DFT results

Compound; Space group; Case; Functional; Remark; Result
LaCr2SiGeC; #99; -; DFT (PBEsol); doubtful: the cells may be in different spin or electronic states, so their differences needn't come from the stated change; highest zone-center phonon frequency of the computed cell 653.4 1/cm
PbZrF6; Fm-3m; -; DFT (PBEsol); -; ε(0) 9
BaPdHgGa; R3m; -; WC; -; "N(E) within ~0.2 eV of E_F 0.537 states/eV per atom; Fermi-surface average of v_F 5.541 10⁵ m/s"
Mg2ZnSSe2; #44; -; DFT (PBEsol); -; volume 24 Å³ per atom
WPtNi; #129; -; DFT-LDA; -; net magnetic moment μ 0.2 μ_B/atom
K2SrZn2S4; #12; -; DFT (PBEsol); -; volume 25 Å³ per atom
HfCl4 (hafnium tetrachloride); #121; -; DFT-LDA; without LO-TO splitting; maximum zone-center phonon frequency (no LO-TO splitting) 390 1/cm
B3AlPSb3; #160; -; PET-OMAD-S (machine-learned potential); without LO-TO splitting; maximum zone-center phonon frequency (no LO-TO splitting) 614 1/cm
TiAlSb; #129; on the lattice of TiGaSb; r2SCAN+SOC; -; N(E) within ~0.2 eV of E_F 0.764 states/eV per atom
TiHfGaAl; #47; -; DFT (PBEsol); -; "transverse acoustic velocity v_T in polycrystalline form 2.924 km s⁻¹; Debye temperature Θ_D from the average sound velocity 378.7 K"
zinc-blende mercury telluride; -; +2.4% biaxial strain in the (001) plane, other dimensions held; WC; -; "energy relative to the unstrained structure 11.14 meV atom⁻¹; mean in-plane stress (negative in compression) 2.093 GPa"
Al2Ga2S5Se; C2; -; DFT (r2SCAN); -; volume 18 Å³ per atom
SbInSe3; #161; -; DFT-LDA; doubtful: it includes the strain energy of another functional's geometry; enthalpy of formation -0.3 eV/atom
NaGaIn2Cl6; R-3; -; optB88-vdW; -; directionally averaged hole effective mass (harmonic mean) 1.184 m_e
HfZrTiN3; P-3m1; -; PET-OMAD-S (machine-learned potential); -; enthalpy of formation -1.9 eV/atom
BaVF6; #166; -; WC; -; enthalpy of formation -3.4 eV/atom
corundum-type vanadium sesquioxide; -; -1.2% biaxial strain in the (10-10) plane; DFT (PBEsol); -; net magnetic moment μ 0.4 μ_B/atom
Y3CuO6; #10; -; DFT (r2SCAN); -; "directionally averaged hole effective mass (harmonic mean) 1.210 m_e; highest zone-center phonon frequency of the computed cell 671.4 1/cm"
Nb4AsP3; #5; -; hybrid DFT (HSE06); without LO-TO splitting; maximum zone-center phonon frequency (no LO-TO splitting) 406 1/cm
Y4MgZn; #123; -; rSCAN; doubtful: it includes the strain energy of another functional's geometry; enthalpy of formation -0.2 eV/atom
TiZnBi; #139; +5.4% shear strain between [110] and [001]; DFT (r2SCAN); -; "N(E) within ~0.2 eV of E_F 0.568 states/eV per atom; energy relative to the unstrained structure 8.520 meV atom⁻¹; tangential stress 2.467 GPa"
Ba2SrNa; #65; on the lattice of Ba2SrCa; DFT (r2SCAN); -; "N(E) within ~0.2 eV of E_F 1.250 states/eV per atom; isotropically averaged Drude plasma energy 2.634 eV; ⟨ρλ⟩ (orientational average) 28.31 10⁻¹⁶ Ω m²"
Cd4S2SeTe; #160; -0.75% uniaxial strain along [1-100]; DFT (r2SCAN); -; "unit-cell parameter a 4.297 angstrom; lattice parameter c 42.48 angstrom; D_calc 5.254 g/cc; nearest-neighbor distance averaged over all atoms 2.603 angstrom; shortest Cd–X distance (X in the first shell) 2.533 angstrom; maximum first-shell bond length around cadmium 2.822 angstrom"
SrPtF; #166; -; PET-MAD-S 1.6 (machine-learned potential); -; incompressibility 92 GPa